Calculated properties

| crystal | space group | method | result |
|---|---|---|---|
| AlCs3H6 | Fm-3m, No. 225 | DFT (r2SCAN) | minimum aluminum–hydrogen bond distance d_min 1.77 Å; minimum cesium–hydrogen bond distance d_min 2.83 Å |
| Tl2Hg2UI6 | C2/m | r2SCAN+rVV10 | minimum uranium–iodine bond distance d_min 3.01 Å; minimum thallium–iodine bond distance d_min 3.42 Å; minimum mercury–iodine bond distance d_min 3.64 Å |
| B4Hf3 | Immm, No. 71 | DFT (r2SCAN) | nearest-neighbour B–B distance 1.83 Å; minimum hafnium–boron bond distance d_min 2.48 Å |
| C8H24Br3N4O4Pd | C2, No. 5 | r2SCAN+rVV10 | minimum hydrogen–oxygen bond distance d_min 0.97 Å; minimum nitrogen–hydrogen bond distance d_min 1.03 Å; minimum hydrogen–carbon bond distance d_min 1.09 Å; minimum nitrogen–palladium bond distance d_min 2.06 Å; minimum hydrogen–bromine bond distance d_min 2.24 Å; minimum palladium–bromine bond distance d_min 2.58 Å |
| CuRhTe4 | P2/m, No. 10 | r2SCAN+rVV10 | minimum copper–tellurium bond distance d_min 2.58 Å; minimum rhodium–tellurium bond distance d_min 2.64 Å |
| Pd7Si4Zr3 | C2/m, No. 12 | DFT (r2SCAN) | minimum palladium–silicon bond distance d_min 2.39 Å; minimum zirconium–silicon bond distance d_min 2.87 Å |
| MgNiIr2 | C2/m | DFT (r2SCAN) | minimum nickel–iridium bond distance d_min 2.59 Å; minimum magnesium–iridium bond distance d_min 2.66 Å |
| C2H5FeN2O2S | P2_1/c, No. 14 | r2SCAN+rVV10 | minimum carbon–hydrogen bond distance d_min 1.09 Å; minimum oxygen–nitrogen bond distance d_min 1.17 Å; minimum iron–nitrogen bond distance d_min 1.64 Å; minimum carbon–sulfur bond distance d_min 1.84 Å |
| O4Sc4Se3 | Amm2, No. 38 | DFT (r2SCAN) | minimum scandium–oxygen bond distance d_min 2.05 Å; nearest-neighbour Se–Se distance 2.43 Å; minimum scandium–selenium bond distance d_min 2.83 Å |
| SSbY3 | Cmcm, No. 63 | r2SCAN+rVV10 | minimum yttrium–sulfur bond distance d_min 2.63 Å; minimum yttrium–antimony bond distance d_min 3.08 Å |
| Li3PaHf2Se6 | C2/m | DFT (r2SCAN) | minimum lithium–selenium bond distance d_min 2.65 Å; minimum hafnium–selenium bond distance d_min 2.70 Å; minimum protactinium–selenium bond distance d_min 2.85 Å |
| SbSnSr | P4/nmm, No. 129 | r2SCAN+rVV10 | minimum tin–antimony bond distance d_min 2.75 Å; minimum strontium–antimony bond distance d_min 3.28 Å |
| MnOs2O8 | P-1 | r2SCAN+rVV10 | minimum osmium–oxygen bond distance d_min 1.74 Å; minimum manganese–oxygen bond distance d_min 1.98 Å |
| GeLaRh2Sn | P4/nmm, No. 129 | DFT (r2SCAN) | minimum rhodium–germanium bond distance d_min 2.44 Å; minimum rhodium–tin bond distance d_min 2.69 Å; minimum lanthanum–rhodium bond distance d_min 3.29 Å |
| Co2Fe2Ni | I4/mmm, No. 139 | DFT (r2SCAN) | minimum iron–cobalt bond distance d_min 2.41 Å; minimum iron–nickel bond distance d_min 2.47 Å |
| Ru6SbV5 | C2/m, No. 12 | DFT (r2SCAN) | nearest-neighbour V–V distance 2.54 Å; minimum vanadium–ruthenium bond distance d_min 2.57 Å; minimum ruthenium–antimony bond distance d_min 2.60 Å |
| Cu10YZn2 | Fmmm, No. 69 | DFT (r2SCAN) | nearest-neighbour Cu–Cu distance 2.41 Å; nearest-neighbour Zn–Zn distance 2.41 Å; minimum yttrium–copper bond distance d_min 3.01 Å |
| K3ScTa2O8 | P-3m1 | DFT (r2SCAN) | minimum tantalum–oxygen bond distance d_min 1.80 Å; minimum scandium–oxygen bond distance d_min 2.12 Å; minimum potassium–oxygen bond distance d_min 2.48 Å |
| F3FrK2 | P-3m1, No. 164 | DFT (r2SCAN) | minimum potassium–fluorine bond distance d_min 2.71 Å; minimum francium–fluorine bond distance d_min 3.01 Å |
| Ba2CeCu2Se5 | C2/m, No. 12 | r2SCAN+rVV10 | minimum copper–selenium bond distance d_min 2.43 Å; minimum cerium–selenium bond distance d_min 2.83 Å; minimum barium–selenium bond distance d_min 3.18 Å |
| InNp2Se6Tl3 | C2/m, No. 12 | r2SCAN+rVV10 | minimum indium–selenium bond distance d_min 2.79 Å; minimum neptunium–selenium bond distance d_min 2.93 Å; minimum thallium–selenium bond distance d_min 3.28 Å |
| Au3GeSb | C2/m, No. 12 | DFT (r2SCAN) | minimum gold–germanium bond distance d_min 2.53 Å; nearest-neighbour Au–Au distance 2.78 Å; minimum gold–antimony bond distance d_min 2.79 Å |
| K4PaSe8U3 | R-3m, No. 166 | r2SCAN+rVV10 | minimum protactinium–selenium bond distance d_min 2.92 Å; minimum uranium–selenium bond distance d_min 2.95 Å; minimum potassium–selenium bond distance d_min 3.26 Å |
| briartite (Cu2FeGeS4) | - | DFT (r2SCAN) | minimum germanium–sulfur bond distance d_min 2.26 Å; minimum copper–sulfur bond distance d_min 2.28 Å; minimum iron–sulfur bond distance d_min 2.32 Å |